Computed values

| formula | symmetry | system | method | remark | result |
|---|---|---|---|---|---|
| Al1 As1 | - | O–vacancy complex (O_As–V_As) | HSE06 | the host may rearrange around O_As–v_As(+2); O_As–v_As can rearrange into a lower defect; shallow levels aren't counted | most positive stable net charge 2 e |
| YTi2O5 | Pmmn | (111) surface, ending in O over O, O and TiO | r2SCAN | - | Δz of surface O (positive away from the slab center) -0.48 Å |
| tetragonal GeP | - | - | r2SCAN | - | Ge–P nearest-neighbor distance 2.38 Å |
| Fe1 Sb2 Zr6(11-20) slab | P-62m | top layer 2 Zr, then FeSb2 | r2SCAN | - | E_vac − EF 3.46 eV |